DFT results

| formula | space group | case | functional | remark | result | measured |
|---|---|---|---|---|---|---|
| Sc$_{2}$Pd$_{2}$Pb | P4/mbm, No. 127 | +3% biaxial strain in the (110) plane, other dimensions held | PET-OMAD-S (machine-learned potential) | - | strain energy 20.88 meV per atom; average in-plane normal stress (+ tensile, − compressive) 5.443 GPa | - |
| LaAuSi | P63mc | - | SevenNet-l3i5 (machine-learned potential) | doubtful | arithmetic mean of the Voigt and Reuss shear moduli 30.23 GPa; VRH-averaged elastic modulus E 80.83 GPa; single-crystal elastic constant C11 143.5 GPa; single-crystal elastic constant C12 81.11 GPa; single-crystal elastic constant C13 56.38 GPa; single-crystal elastic constant C33 96.14 GPa | - |
| KAsO$_{3}$ | Immm, No. 71 | - | r2SCAN | - | CBM effective mass 0.58 m₀ | - |
| MnNi6Cu | P4/mmm | - | vdW-DF-cx | - | mean density of states in a window of roughly ±0.2 eV centred on E$_{F}$ 1.262 states/eV per atom; DOS spin polarization near E$_{F}$ -27.66 %; largest single-site spin moment (m$_{max}$) 3.106 Bohr magnetons | - |
| Pb3Si5C6Ge2 | P3m1 | - | HSE06 | - | mean density of states in a window of roughly ±0.4 eV centred on E$_{F}$ 0.170 states/eV per atom | - |
| BaMn2NP | Cmcm | at 7.5 GPa | MACE-MPA-0 (machine-learned potential) | not the ground state | cell volume per atom 14.4 Å³ per atom | - |
| In$_{2}$Ga$_{3}$P$_{5}$ | Imm2, No. 44 | -1.6% biaxial strain in the (100) plane | HSE06 | - | computed E$_{g}$ (direct) 2.025 eV; orientationally averaged effective hole mass (harmonic average) 0.225 m₀; strain energy 6.220 meV per atom; average in-plane normal stress (+ tensile, − compressive) -2.818 GPa | Ga0.6In0.4P (alloy, F-43m): optical gap 1.85 eV (approximate, 3.5-4 nm film made by ion implantation on GaP(111), optical absorption) |
| CsHgScCl6 | P312 | - | G0W0+BSE | - | lowest direct exciton binding energy 1.446 eV; E$_{X}$ (lowest bright state) 4.132 eV; refractive index at λ = 589 nm from the Bethe–Salpeter equation 1.727 | - |
| Ba$_{2}$SbBr | R-3m, No. 166 | - | HSEsol | - | computed E$_{g}$ (direct) 1.490 eV; arithmetic mean of the Voigt and Reuss shear moduli 13.22 GPa; VRH-averaged elastic modulus E 33.35 GPa; single-crystal elastic constant C11 46.99 GPa; single-crystal elastic constant C12 16.41 GPa; single-crystal elastic constant C13 16.52 GPa | - |
| Hf$_{4}$GaSe$_{8}$ | F-43m, No. 216 | - | r2SCAN | - | cell volume per atom 24.1 Å³ per atom | - |
| KNaSrCaI6 | R3 | +1% uniaxial strain along [11-20] | OFR2 | - | computed energy band gap 4.30 eV | - |
| SbAsTe$_{3}$ | C2/m, No. 12 | - | r2SCAN+D3(BJ) | - | heat of formation -0.05 eV atom⁻¹ | - |